According to PBEsol, the (100) face of tetragonal Al2Ga3As5 [I-4m2] (4.0 Å thin film) has a conduction band minimum below the vacuum level of 3.80 eV.

At the r2SCAN level, the (100) face of tetragonal AlCd2AgO4 [I-42m] (7.6 Å thin film) shows a conduction band minimum below the vacuum level of 6.10 eV.

At the SG4 level, a sheet of Sb2STe2 [P2/m] (2 layers) shows a conduction band minimum below the vacuum level of 4.61 eV.

According to PBEsol, the (110) face of monoclinic NbLuO4 [C2/m] (11.3 Å thin film) has a conduction band minimum below the vacuum level of 2.99 eV.